DFT results

formula; method; remark; surface reaction energy ΔE, each adsorbate in its own cell [eV]
the reaction CCC* → C2* + C* on Si-terminated TaSi2(10-12); r2SCAN+rVV10//rev-vdW-DF2; "not checked against measurements; the surface itself rearranges"; 1.03